Within GGA-PBEsol, trigonal MnMgTe₂ (space group P3m1) (on the lattice of MgZnTe2) (remark: without LO-TO splitting) is found to have a highest phonon wavenumber at q = 0 (without LO–TO splitting) of 268 cm-1. Within PET-OMat-S (machine-learned potential), hexagonal RuTaCN (space group P-6) (remark: without LO-TO splitting) is found to have a highest phonon wavenumber at q = 0 (without LO–TO splitting) of 664 cm-1.